Simulation summary

indite (iron thioindate), non-spin-polarized by PBE → mean density of states in a window of roughly ±0.4 eV centred on EF 0.899 states/eV per atom
HfMoWTiO8 (Pmmm), -1% biaxial strain in the (100) plane by PBE (remark: doubtful: the average over energy may be far from the value at the Fermi level itself, and can even change the other way) → mean density of states in a window of roughly ±0.4 eV centred on EF 0.484 states/eV per atom
orthorhombic AsB2N (Imm2, no. 44) by LDA → mean density of states in a window of roughly ±0.4 eV centred on EF 0.118 states/eV per atom
orthorhombic HfSi6Ti4Zr5 (Amm2, no. 38), biaxial ε∥ = +3%, (001) plane by revPBE → mean density of states in a window of roughly ±0.4 eV centred on EF 0.658 states/eV per atom
hexagonal Laves phase Fe2Nb, biaxial ε∥ = +1%, (0001) plane by PBE → mean density of states in a window of roughly ±0.4 eV centred on EF 1.385 states/eV per atom, spin polarization near EF -5.84 %, maximum local spin moment 1.419 Bohr magnetons, ΔE vs. the undeformed cell 2.330 meV/atom, average in-plane stress (tensile positive) 3.375 GPa
monoclinic C3MoTa2 (C2/m, no. 12), -0.75% uniaxial strain parallel to [001] by r2SCAN → mean density of states in a window of roughly ±0.4 eV centred on EF 0.384 states/eV per atom, ΔE vs. the undeformed cell 0.904 meV/atom, σ_uniaxial (tensile > 0) -3.589 GPa
hexagonal S6SnTa3 (P63/mcm, no. 193), biaxial ε∥ = -3%, (0001) plane by PBE → mean density of states in a window of roughly ±0.4 eV centred on EF 0.282 states/eV per atom, ΔE vs. the undeformed cell 25.68 meV/atom, average in-plane stress (tensile positive) -6.522 GPa
orthorhombic GeNi4Si (Pmn21, no. 31), +2% uniaxial strain parallel to [010] by PBE → mean density of states in a window of roughly ±0.4 eV centred on EF 0.427 states/eV per atom
WS2 (Pa-3) by AM05 → mean density of states in a window of roughly ±0.4 eV centred on EF 1.008 states/eV per atom
TaNbW2Se8 (Pmm2), -2.4% biaxial strain in the (010) plane by SCAN → mean density of states in a window of roughly ±0.4 eV centred on EF 0.349 states/eV per atom
orthorhombic GeNb2Si7Ti6 (Pmmm, no. 47), pressurized to 4 GPa by r2SCAN → mean density of states in a window of roughly ±0.4 eV centred on EF 0.538 states/eV per atom
pyrite-type palladium diantimonide by WC → mean density of states in a window of roughly ±0.4 eV centred on EF 0.322 states/eV per atom